crystal, case, functional, shortest H-Ir bond length between adsorbate and surface [angstrom], largest adsorption-induced change in C-H bond length [angstrom], largest Δd(C-C) on adsorption [angstrom]
C2H6 adsorbed on Ir(111)-(2×2)-O with 0.25 ML O in fcc hollows, "coverage 0.98 per nm², intact", r²SCAN+rVV10, 2.00, 0.041, -0.010